MACE-MPA-0+D3(BJ) (machine-learned potential) gives VCdI4 (C2/m) a G_Hill of 10.42 GPa, a Young's modulus (Voigt–Reuss–Hill average) of 26.18 GPa and a Voigt-Reuss-Hill Poisson ratio ν_VRH of 0.257.
r2SCAN gives arsenopyrite-type FeAsSe a mean Se–neighbor distance (4 nearest neighbors) of 2.450 Å.
PBEsol gives a Ni atom occupying a Co lattice site (Ni(Co)) (next to 12 Co) in Ru2RhCo5 (P3m1) (dopant: Ni, 20%) (remark: doubtful) a lattice parameter along the a axis of 2.591 Å, a cell length c of 16.11 Å, a mean distance between the dopant and its 12 nearest neighbours of 2.517 Å and a ΔV_atom/V_atom of 0.203 %.
r2SCAN predicts that ordered LuSe0.25S0.75 (Pm-3m) has a cell volume per atom of 20.0 Å³/atom.
LDA predicts that proustite silver thioarsenite (remark: doubtful) has an average electron effective mass of 0.44 m_0.
r2SCAN predicts that a neutral At vacancy in FrAt (Pm-3m) (32-atom cell) (remark: doubtful: the moment doesn't fit the electron count, so bands are partly filled on this k-mesh) has a total magnetic moment per cell of 0.768 μB and a maximum local spin moment of 0.007 μB.
HISS gives the (001) surface of CoNiSi (Pnma) (14.0 Å film) (remark: doubtful: it includes the strain energy of another functional's geometry) a γ_surf of 2.34 J m⁻².
HISS gives a neutral Zr vacancy defect (Vac(Zr)) (site 1 of 2) in Zr2GaN (R3m) (28-atom host supercell) a D(E) averaged from about 0.4 eV below to about 0.4 eV above EF of 0.296 states/eV per atom.
MS1 gives Au4CuInSn6 (R3) a D(E) averaged from about 0.4 eV below to about 0.4 eV above EF of 0.380 states/eV per atom.
PBEsol predicts that a neutral Ru vacancy in Hf2RuRh (Fm-3m) (32-atom cell) has a D(E) averaged from about 0.4 eV below to about 0.4 eV above EF of 0.717 states/eV per atom.
optB88-vdW gives the (110) surface of Ba3LaAg4 (P4/mmm) (5.6 Å film) a D(E) averaged from about 0.2 eV below to about 0.2 eV above EF of 0.815 states/eV per atom.
HSE06 gives In3Ga4P2As5 (Cm) a formation enthalpy of -0.41 eV atom⁻¹.